WF$_6$_ad on the Si termination of tetragonal WSi$_2$(112) already bearing I adatoms at an areal density of 4.8 nm⁻², lateral cell area: 1.24 nm²
functional: r²SCAN+rVV10//rev-vdW-DF2
remark: the same calculation in rev-vdW-DF2 missed its lab check on clean surfaces
binding energy to the surface (negative if bound): -0.28 eV

amorphous InZnO_x (In/Zn = 5/1), O atom (bonded to 2 In and 1 Zn at 1.96 to 2.12 Å), melt-quench model no. 7, without defects
functional: LAK on r²SCAN geometries
remark: such values missed their lab check; a learned potential made the glass
¹⁷O QCC (C_Q): 2.55 MHz

additional indium atom in the amorphous TiB$_2$ matrix, optimized from starting points in the largest free-volume pockets, avg. over sites
functional: RPBE on r²SCAN geometries
remark: the same calculation in r2SCAN missed its lab check; a learned potential made the glass; an estimate, as the glass settled further at some sites; some hops end in hardly any well; the glass settled further at some sites; single hops understate the barrier to diffusion
E$_{sol}$(TS) of the lowest-barrier hop, ref. bulk In: 4.59 eV

amorphous In-Ga-Zn oxide (In:Ga:Zn = 3:2:1), O atom (bonded to 2 In and 1 Ga; to 2 In, 1 Ga and 1 Zn without the defect; 2.65 Å from the defect) at an O vacancy holding one H (charge -1; as H on metal; the missing O was bonded to 1 In, 1 Ga and 1 Zn; nearest metals In at 1.7 Å, Ga at 1.8 Å, Ga at 2.7 Å, Ga at 3.1 Å and In at 3.7 Å)
functional: r²SCAN
remark: not checked against measurements; a learned potential made the glass; metals trap two of the electrons, and in HSE06 such forms are almost never as stable as charge +1; includes a lasting rearrangement of the glass; without the cell's charged background, about 0.2 eV higher per unit of positive charge; with the core hole its sign may differ
O 1s binding energy shift without final-state effects, relative to the O average in the defect-free film: -0.54 eV
initial-state oxygen 1s core-electron binding energy minus that of the same atom without the defect: -0.56 eV

GaAlAs2 (P-4m2) with Cd on 12.5% of the Ga sites (1.4×10²¹ cm⁻³), ordered alloy, periodic array of neutral dopants, at the undoped r2SCAN lattice, no spin-orbit coupling
functional: TASK on r²SCAN geometries
remark: not checked against measurements
Fermi energy measured down from the top of the valence band in the dopant-free host with as many holes and a uniform neutralizing background: 0.294 eV

h-BN (P63/mmc), Al on B's site next to O on N's site, at the measured lattice, charge 0, spin 1/2, about Cs symmetry, nucleus: B with 3 N at 1.47 to 1.51 Å, with the most spin
functional: HSE
remark: in a test radical the isotropic part was over 25% off the all-electron value
¹¹B isotropic HFCC: 24.6 MHz
¹¹B anisotropic hyperfine constant b (A∥ = a + 2b): 17.7 MHz

bilayer of MoSiGeN4 (N-Si-N-Mo-N-Ge-N from the bottom) on WSi2N4 in AbBcBbA CaAbAaC stacking, stacking sequence read from the bottom up, capital letters denote anions, lattice-matched by strain
functional: rev-vdW-DF2
remark: not checked against measurements
relative stacking energy (reference: AbBcBbA BcCaCcB): 0.10 meV per unit cell
interlayer spacing d (between the facing atomic planes): 2.996 Å
change in electrostatic potential from the bottom vacuum to the top vacuum: -719.7 mV
rigid-layer shear mode frequency: 15.8 cm-1
rigid-layer breathing mode frequency: 28.4 cm-1

titanium(III) nitride (Fm-3m, No. 225), Ti-site Sn (SnTi)
functional: PBEsol on r²SCAN geometries
remark: not checked against measurements
dissolution energy of Sn with elemental bulk Sn and Ti as reference states: 6.91 eV

rutile tin(IV) oxide (P4$_2$/mnm, No. 136), F–Ga defect pair (FO–GaSn), ground-state structure at each charge state q
functional: r²SCAN
remark: not checked against measurements
lowest principal elastic dipole moment at charge 0 (positive sign: defect expands the lattice): -9.5 eV
intermediate principal elastic dipole component, charge 0 (sign convention: positive = expansive): -6.9 eV
largest principal value of the elastic dipole tensor in charge state 0 (positive for lattice expansion): -0.2 eV

conversion of adsorbed Ir(acac)3 into adsorbed Ir(acac)2 plus adsorbed acac on Ir(111) covered beforehand with 3.1 C$_2$H$_5$ per nm², 1.61 nm² cell, acac: acetylacetonate
functional: harmonic transition-state theory on optB88-vdW//rev-vdW-DF2
remark: the same calculation in rev-vdW-DF2 missed its lab check on clean surfaces' barriers; any barrier to entering the layer is left out; DFT didn't follow the whole path; may be too fast, as any rise to the separated fragments isn't counted
log10 of the unblocked reaction probability per gas-surface encounter at 300 °C (no blocking by the layer): -10.3

atomic O on the Ti(0001) surface, 1.9 O atoms/nm², most stable site
functional: BEEF-vdW on rescaled rev-vdW-DF2 geometries
remark: the same calculation in rev-vdW-DF2 missed its lab check on pure metals; magnetic, but relaxed without spin
adsorption energy E$_{ad}$ of oxygen with μ_O = E(H$_2$O) − E(H$_2$) (gas-phase molecules, E$_{ad}$ < 0 exothermic): -3.56 eV

Be-Sn co-doped wurtzite AlN with 16.7% Be and 16.7% Sn on the cation sites, zero external stress, single Al$_{32}$Be$_8$Sn$_8$N$_{48}$ SQS cell, concerted ferroelectric switching via layered hexagonal geometry
functional: r²SCAN+rVV10
remark: not checked against measurements
switching barrier E$_b$: 291.4 meV per formula unit
energy difference between the reversed and initial states at fixed dopant positions: -3.0 meV per formula unit
P$_s$ along c (ΔP/2): 133.6 μC/cm²